{"compound": "CaLaAgSi3", "space_group": "Fmmm", "method": "N12", "density of electronic states g(E) within roughly 0.4 eV on either side of the Fermi level [states/eV per atom]": 0.376}
{"compound": "tetragonal Sr2NiO3Cl (100) surface", "space_group": "P4/nmm, no. 129", "system": "9.5 Å film", "method": "r2SCAN+rVV10", "remark": "doubtful: it includes the strain energy of another functional's geometry", "E_surf [J/m^2]": 1.10}
{"compound": "tetragonal InGaSb2 (indium gallium antimonide)", "space_group": "I-42d, no. 122", "system": "(110) slab, 8.9 Å film", "method": "HSE06", "average nearest-neighbor distance ⟨d_NN⟩ [angstrom]": 2.696, "distance between the top and bottom atomic planes of the slab [angstrom]": 7.514, "smallest interatomic separation [angstrom]": 2.635}
{"compound": "cubic Nb3Ga2C (niobium gallium carbide)", "space_group": "P4132, no. 213", "system": "(001) slab, 8.8 Å film", "method": "PET-OMAD-S (machine-learned potential)", "E_surf [J/m^2]": 2.45}
{"compound": "tetragonal BeCu2SiS4", "space_group": "I-42m, no. 121", "system": "lead dopant on a copper site (Pb_Cu), 1 in 10", "method": "r²SCAN", "remark": "doubtful", "net magnetic moment of the simulation cell (spin only) [Bohr magnetons]": 0.188, "maximum atom-resolved spin moment [Bohr magnetons]": 0.020}
{"compound": "Ba2CaB2S6", "space_group": "C2/m", "system": "(100) surface, 14.9 Å film", "method": "HSE06", "calculated VBM–CBM gap [eV]": 3.05}
{"compound": "wadsleyite-type Zn2SiO4", "system": "magnesium dopant on a zinc site (Mg_Zn) (site 3 of 3), 1 in 8", "method": "HSE06", "calculated maximum bandgap in the neighbourhood of the Fermi energy [eV]": 4.483, "calculated HOMO-LUMO gap [eV]": 4.483, "experiment": "undoped Zn2SiO4 (willemite, R-3): band gap 5.4 eV"}
{"compound": "tetragonal AuAlS2 (gold aluminum sulfide)", "space_group": "P42/m, no. 84", "system": "(101) slab, 12.5 Å film", "method": "HSE06", "EA [eV]": 3.16}